Computed values

crystal & space group & case & theory & remark & result \\
\hline
trigonal ordered NaSe$_{0.75}$S$_{0.25}$ & P3m1 & - & r2SCAN & - & calculated band gap 0.98 eV \\
tetragonal ordered In$_{0.4}$Al$_{0.6}$As & I$\bar{4}$m2 & - & r2SCAN & without LO-TO splitting & highest zone-center phonon frequency 375 cm⁻¹ \\
cubic Ru1 Se1 Zr1 & F$\bar{4}$3m & - & HSE06 & - & formation energy -0.88 eV per atom \\
cubic Al3 B1 N4 & P$\bar{4}$3m & - & LDA & - & static dielectric constant 9.5 \\
rhombohedral Ba1 Li4 Sb2 & R$\bar{3}$m & - & PET-MAD-S 1.6 (machine-learned potential) & without LO-TO splitting & highest zone-center phonon frequency 364 cm⁻¹ \\
orthorhombic O8 Pd1 Pt1 Ru2 & Immm & - & SevenNet-0 (machine-learned potential) & - & shear modulus (Hill average) 52.80 GPa; Young's modulus (Hill average) 147.4 GPa; highest zone-centre vibration of the computed cell 639.8 cm⁻¹; Poisson's ratio (Hill average) 0.396; longitudinal speed of sound in a polycrystal 6.219 km/s; transverse speed of sound in a polycrystal 2.584 km/s \\
monoclinic I1 N3 Sr1 & P2$_{1}$/m & - & r2SCAN+D3(BJ) & - & static dielectric constant 11.8 \\
hexagonal C1 Si1 Ta2 & P6$_{3}$/mmc & - & SevenNet-0 (machine-learned potential) & - & lowest optical phonon at the zone centre (negative if imaginary) 60.37 cm⁻¹ \\
tetragonal Cr2 Mo3 V1 W2 & I4mm & - & HSE06 & - & calculated band gap 0.00 eV \\
CdAl4P4Se & R3m & - & PET-OMAD-S (machine-learned potential) & - & lowest optical phonon at the zone centre (negative if imaginary) 42.44 cm⁻¹; mean lattice thermal conductivity at 300 K 13.16 W/(m K); lattice thermal conductivity across the c axis at 300 K 17.48 W/(m K); lattice thermal conductivity along the c axis at 300 K 4.529 W/(m K); mean lattice thermal conductivity at 300 K with a single isotope of each element 13.31 W/(m K) \\
cubic N1 Sn1 V3 & Pm$\bar{3}$m & - & GAM & - & density of states within about 0.2 eV of the Fermi level 1.081 states/eV per atom \\
orthorhombic Ge1 Pd2 Y2 & Immm & on the lattice of La2Pd2Ge & LDA & - & calculated band gap 0.00 eV \\